DFT results

formula; method; calculated smallest direct band-gap energy E_g,dir [eV]; crystal density [g cm⁻³]; formation energy with respect to competing phases [meV atom⁻¹]
chrisstanleyite Pd3Ag2Se4; HSE06; 0.50; 8.03; 7